wurtzite GaN [P63mc], gallium vacancy (VGa), charge -2, spin 1/2, about Cs symmetry, nucleus: Ga with 4 N at 1.94 to 1.96 Å, 4.74 Å from the atom with the most spin, mean of 2 alike | DFT-HSE06 (remark: the isotropic part lacks core polarization) | principal ⁶⁹Ga hyperfine value (smallest in size): 2.36 MHz | principal ⁶⁹Ga hyperfine value (middle in size): 2.46 MHz | principal ⁶⁹Ga hyperfine value (largest in size): 8.06 MHz
InGaZnO4 [P2/m], Cr on Ga's site, Ga and Zn ordered in rows, charge 0, spin 3/2, about Cs symmetry, nucleus: Ga with 5 O at 1.90 to 2.14 Å, 3.06 Å from the atom with the most spin | DFT-HSE06 (remark: the isotropic part lacks core polarization) | principal ⁶⁹Ga hyperfine value (smallest in size): 26.4 MHz | principal ⁶⁹Ga hyperfine value (middle in size): 26.5 MHz | principal ⁶⁹Ga hyperfine value (largest in size): 29.9 MHz
zinc-blende GaP [F-43m], interstitial hydrogen (H_i), charge 0, spin 1/2, about C3v symmetry, nucleus: Ga with 4 P at 2.36 Å, 3.87 Å from the atom with the most spin, mean of 3 alike | DFT-HSE06 (remark: this charge is never the stable one; the isotropic part lacks core polarization) | principal ⁶⁹Ga hyperfine value (smallest in size): 56.3 MHz | principal ⁶⁹Ga hyperfine value (middle in size): 57.5 MHz | principal ⁶⁹Ga hyperfine value (largest in size): 67.5 MHz
β-Ga2O3 [C2/m], oxygen-oxygen pair (O_i–O_i), charge -1, spin 1/2, about Ci symmetry, nucleus: Ga with 4 O at 1.84 to 1.88 Å, 2.48 Å from the atom with the most spin, mean of 2 alike | DFT-HSE06 (remark: this charge is never the stable one; the isotropic part lacks core polarization) | principal ⁶⁹Ga hyperfine value (smallest in size): -8.18 MHz | principal ⁶⁹Ga hyperfine value (middle in size): -10.7 MHz | principal ⁶⁹Ga hyperfine value (largest in size): -10.9 MHz